Calculated properties

Compound & Space group & Theory & E_f (5 nm NP, from slabs relaxed by MLIP, not DFT) [eV per atom] \\
\hline
IrMnTe4 & P-3m1 & r²SCAN, with faces that a learned potential relaxed and DFT didn't & -0.226 \\